| Formula | Case | Functional | Remark | Result |
|---|---|---|---|---|
| 3C-SiC:Bi (F-43m, 1.56% of Si sites, [Bi] = 7.6×10²⁰ cm⁻³) | periodic array of neutral dopants, at the undoped r2SCAN lattice, no spin-orbit coupling | LAK on r2SCAN geometries | not checked against measurements | Fermi level above the conduction band edge (undoped host with as many electrons in rigid bands) 0.410 eV; density of states at the Fermi level (undoped host with as many electrons in rigid bands) 3e+21 per eV per cm³ |
| 3C-SiC (F-43m) with P on 0.926% of the C sites (4.5×10²⁰ cm⁻³) | periodic array of neutral dopants, at the undoped r2SCAN lattice, no spin-orbit coupling | DFT-r2SCAN | not checked against measurements | Fermi level above the conduction band edge (undoped host with as many electrons in rigid bands) 0.305 eV; density of states at the Fermi level (undoped host with as many electrons in rigid bands) 2.3e+21 per eV per cm³ |
| c-Ge (Fd-3m) containing 1.4×10²¹ Sb atoms per cm³ on lattice sites (3.12 at.%) | periodic array of neutral dopants, at the undoped r2SCAN lattice, no spin-orbit coupling, conduction band edge taken at L | TASK on r2SCAN geometries | not checked against measurements; the sampled k-points may miss some valleys | Fermi level above the conduction band edge 0.533 eV |
| ZnO (P63mc) with Zr on 2.78% of the Zn sites (1.2×10²¹ cm⁻³) | periodic array of neutral dopants, at the undoped r2SCAN lattice, no spin-orbit coupling | DFT-r2SCAN | not checked against measurements | Fermi level above the conduction band edge (undoped host with as many electrons in rigid bands) 1.677 eV; density of states at the Fermi level (undoped host with as many electrons in rigid bands) 3.1e+21 per eV per cm³ |
| tetragonal SnO2 (P42/mnm) with 6.25% of the Sn atoms replaced by Sb (1.7×10²¹ cm⁻³) | periodic array of neutral dopants, at the undoped r2SCAN lattice, no spin-orbit coupling | TASK on r2SCAN geometries | not checked against measurements | Fermi level above the conduction band edge (undoped host with as many electrons in rigid bands) 1.494 eV; density of states at the Fermi level (undoped host with as many electrons in rigid bands) 2.3e+21 per eV per cm³ |
| c-Si (Fd-3m) containing 1.5×10²¹ As atoms per cm³ on lattice sites (3.12 at.%) | periodic array of neutral dopants, at the undoped r2SCAN lattice, no spin-orbit coupling | DFT-r2SCAN | not checked against measurements | Fermi level above the conduction band edge 0.346 eV |
| Si3Ge (P-4m2) with a substitutional Te concentration of 7.5×10²⁰/cm³ (2.08% of Si lattice sites) | ordered alloy, periodic array of neutral dopants, site beside 2 Si and 2 Ge, at the undoped r2SCAN lattice, site symmetry mm2, no spin-orbit coupling | LAK on r2SCAN geometries | not checked against measurements; another form is close in energy, and other methods may prefer it; the sampled k-points may miss some valleys | Fermi level above the conduction band edge (undoped host with as many electrons in jellium) 0.492 eV |
| C2/m β-Ga2O3 with 8.33% Ge-for-Ga substitution (3.2×10²¹ dopants per cm³) | periodic array of neutral dopants, site beside 4 O, at the undoped r2SCAN lattice, site symmetry m, no spin-orbit coupling | LAK on r2SCAN geometries | not checked against measurements; another form is close in energy, and other methods may prefer it | Fermi level above the conduction band edge (undoped host with as many electrons in jellium) 1.889 eV |
| cubic In2O3 (Ia-3) doped with 1.9×10²¹ cm⁻³ Zr (6.25% of the In sites) | periodic array of neutral dopants, site beside 6 O, at the undoped r2SCAN lattice, site symmetry 2, no spin-orbit coupling | TASK on r2SCAN geometries | not checked against measurements; another form is close in energy, and other methods may prefer it | Fermi level above the conduction band edge (undoped host with as many electrons in rigid bands) 1.593 eV; density of states at the Fermi level (undoped host with as many electrons in rigid bands) 2.4e+21 per eV per cm³ |
| 4H-SiC (P63mc) doped with 3.8×10²⁰ cm⁻³ Sb (0.781% of the Si sublattice) | periodic array of neutral dopants, site beside 4 C (hexagonal), at the undoped r2SCAN lattice, site symmetry 3m, no spin-orbit coupling | DFT-r2SCAN | not checked against measurements; another form is close in energy, and other methods may prefer it | Fermi level above the conduction band edge (undoped host with as many electrons in rigid bands) 0.212 eV; density of states at the Fermi level (undoped host with as many electrons in rigid bands) 4e+21 per eV per cm³ |
| R3m-phase InGaZnO4 doped on the In site at Si/(Si + In) = 25 at.% (3.1×10²¹ Si atoms/cm³) | crystal with Ga and Zn in separate layers, periodic array of neutral dopants, at the undoped r2SCAN lattice, no spin-orbit coupling | HSE06 on r2SCAN geometries | not checked against measurements | Fermi level above the conduction band edge (undoped host with as many electrons in rigid bands) 2.006 eV; density of states at the Fermi level (undoped host with as many electrons in rigid bands) 3.2e+21 per eV per cm³ |
| InGaZnO4 (R3m) with Zr on 25% of the Zn sites (3.1×10²¹ cm⁻³) | crystal with Ga and Zn in separate layers, periodic array of neutral dopants, at the undoped r2SCAN lattice, no spin-orbit coupling | DFT-r2SCAN | not checked against measurements | Fermi level above the conduction band edge (undoped host with as many electrons in rigid bands) 2.683 eV; density of states at the Fermi level (undoped host with as many electrons in rigid bands) 5.6e+21 per eV per cm³ |
| R3m-phase InGaZnO4 doped on the Ga site at Si/(Si + Ga) = 25 at.% (3.1×10²¹ Si atoms/cm³) | crystal with Ga and Zn in separate layers, periodic array of neutral dopants, at the undoped r2SCAN lattice, no spin-orbit coupling | HSE06 on r2SCAN geometries | not checked against measurements | Fermi level above the conduction band edge (undoped host with as many electrons in rigid bands) 2.006 eV; density of states at the Fermi level (undoped host with as many electrons in rigid bands) 3.2e+21 per eV per cm³ |
| ZnO (P63mc) with Nb on 6.25% of the Zn sites (2.6×10²¹ cm⁻³) | periodic array of neutral dopants, at the undoped r2SCAN lattice, no spin-orbit coupling | TASK on r2SCAN geometries | not checked against measurements | Fermi level above the conduction band edge (undoped host with as many electrons in rigid bands) 1.711 eV; density of states at the Fermi level (undoped host with as many electrons in rigid bands) 3.2e+21 per eV per cm³ |
| 3C-SiC:Bi (F-43m, [Bi] = 1.5×10²¹ cm⁻³, 3.12% of C sites) | periodic array of neutral dopants, at the undoped r2SCAN lattice, no spin-orbit coupling | LAK on r2SCAN geometries | not checked against measurements | Fermi level above the conduction band edge (undoped host with as many electrons in rigid bands) 0.627 eV; density of states at the Fermi level (undoped host with as many electrons in rigid bands) 4e+21 per eV per cm³ |
| 4H-SiC (P63mc) with Sb on 2.08% of the Si sites (1.0×10²¹ cm⁻³) | periodic array of neutral dopants, site beside 4 C (hexagonal), at the undoped r2SCAN lattice, site symmetry 3m, no spin-orbit coupling | LAK on r2SCAN geometries | not checked against measurements; another form is close in energy, and other methods may prefer it | Fermi level above the conduction band edge (undoped host with as many electrons in jellium) 0.326 eV |
| C2/m β-Ga2O3 with 2.78% Cl-for-O substitution (1.6×10²¹ dopants per cm³) | periodic array of neutral dopants, site beside 3 Ga (1 of them tetrahedral), at the undoped r2SCAN lattice, site symmetry m, no spin-orbit coupling | TASK on r2SCAN geometries | not checked against measurements | Fermi level above the conduction band edge 1.275 eV |
| GaN (P63mc) with Sn on 2.08% of the Ga sites (9.2×10²⁰ cm⁻³) | periodic array of neutral dopants, at the undoped r2SCAN lattice, no spin-orbit coupling | TASK on r2SCAN geometries | not checked against measurements | Fermi level above the conduction band edge 1.056 eV |
| P-substituted Si3Ge (P-4m2 host, 3.12% P occupancy of the Ge sites, 3.8×10²⁰ dopants per cm³) | ordered alloy, periodic array of neutral dopants, at the undoped r2SCAN lattice, no spin-orbit coupling | DFT-r2SCAN | not checked against measurements | Fermi level above the conduction band edge (undoped host with as many electrons in rigid bands) 0.299 eV; density of states at the Fermi level (undoped host with as many electrons in rigid bands) 3.1e+21 per eV per cm³ |
| R3m-phase InGaZnO4 doped on the Zn site at Sb/(Sb + Zn) = 25 at.% (3.1×10²¹ Sb atoms/cm³) | crystal with Ga and Zn in separate layers, periodic array of neutral dopants, at the undoped r2SCAN lattice, site symmetry m, no spin-orbit coupling | HSE06 on r2SCAN geometries | not checked against measurements; the Fermi level is uncertain | Fermi level above the conduction band edge 1.210 eV |
| Si (Fd-3m) doped with 1.56 at.% substitutional Bi (7.7×10²⁰ cm⁻³) | periodic array of neutral dopants, at the undoped r2SCAN lattice, no spin-orbit coupling | LAK on r2SCAN geometries | not checked against measurements | Fermi level above the conduction band edge 0.213 eV |
| SiGe (F-43m) at a substitutional Bi doping level of 2.2×10²⁰ cm⁻³ (Si-site dopant fraction x = 0.926%) | ordered alloy, periodic array of neutral dopants, at the undoped r2SCAN lattice, no spin-orbit coupling | TASK on r2SCAN geometries | not checked against measurements | Fermi level above the conduction band edge (undoped host with as many electrons in jellium) 0.103 eV |
| C2/m β-Ga2O3 with 4.17% Zr-for-Ga substitution (1.6×10²¹ dopants per cm³) | periodic array of neutral dopants, site beside 6 O, at the undoped r2SCAN lattice, site symmetry m, no spin-orbit coupling | HSE06 on r2SCAN geometries | not checked against measurements | Fermi level above the conduction band edge (undoped host with as many electrons in jellium) 1.434 eV |
| GaN (P63mc) with Sn on 2.78% of the Ga sites (1.2×10²¹ cm⁻³) | periodic array of neutral dopants, at the undoped r2SCAN lattice, no spin-orbit coupling | DFT-r2SCAN | not checked against measurements | Fermi level above the conduction band edge (undoped host with as many electrons in jellium) 1.343 eV |